Crystal & Method & Remark & Theoretical Tauc gap [eV] & Refractive index at 633 nm \\
\hline
amorphous Si87Zn13 oxide & r²SCAN with HSE06's shift & a learned potential made the glass & 5.70 & 1.499 \\